Zr2CN (P3m1), neutral Zr vacancy (site 3 of 6), 36-atom cell, from the pure elements; MACE-MPA-0 (machine-learned potential); formation energy 5.5 eV
CaPd2In7 (I4/mmm), neutral Ca-on-Pd antisite, 30-atom cell; r²SCAN; DOS within ~0.4 eV of EF 0.364 states/eV per atom
Pb₂Pt (I4/mcm, tetragonal), Bi(Pb), 1 out of 16; r²SCAN+rVV10; substitutional energy 0.1 eV
AgCs₅Br₄ (I4/mmm, tetragonal); r²SCAN; directional harmonic mean hole mass ⟨1/mh*⟩⁻¹ 0.716 m_0